Simulation summary

EuIrIn4 [Cmcm] / r²SCAN / magnitude of the Eu spin magnetic moment with spin-orbit coupling 6.78 μB